Calculated properties

At the optB88-vdW//rev-vdW-DF2 level, RhCl₂ on the (211) surface of rhodium precovered with 3.7 phosphorus atoms per nm² (simulation cell of 1.07 nm² in the surface plane) (remark: the same calculation in rev-vdW-DF2 missed its lab check on clean surfaces) shows an E_f [reference phases: Rh(s), HCl(g), H₂(g)] of -1.69 eV and an adsorption energy relative to that on the clean surface (positive = destabilized) of 0.79 eV.